First-principles data

Experimentally, Bi2Te3 (R-3m) has a band gap of 0.13 eV (298 K).
Task: estimate the HSE03 result for dibismuth tritelluride (space group R-3m).
Answer: calculated energy gap 0.45 eV

Q: What does PBE give for WTiO4 (space group Cmmm) (-2% biaxial strain in the (010) plane)?
A: The calculated energy gap is 0.00 eV.

Q: What does PBEsol give for ordered Mg0.5Zn0.5VF5 (space group C2) (remark: doubtful: the gap is so narrow that the bands may be crossed or inverted)?
A: The calculated energy gap is 0.04 eV.

Task: estimate the revTPSS result for Ta2LiAgS6 (space group Cmmm) (at 3 GPa).
Answer: calculated energy gap 0.00 eV

Task: estimate the MS2 result for Pb3Ge5 (space group P3m1).
Answer: calculated energy gap 0.00 eV

Task: estimate the PBE result for VNb5N3 (space group Cm).
Answer: calculated energy gap 0.00 eV

Q: What does WC give for CoSi2 (space group P6/mmm) (at 4 GPa)?
A: The calculated energy gap is 0.00 eV.

Q: What does HSE06 give for an isolated sheet of ordered In0.5Ga0.5S0.5Se0.5?
A: The calculated energy gap is 2.53 eV.